{"compound": "CrFeBr6", "system": "sheet", "method": "rSCAN", "remark": "not the ground state", "ionization energy [eV]": 7.03}
{"compound": "PtS2", "system": "sheet", "method": "LDA", "ionization energy [eV]": 6.52}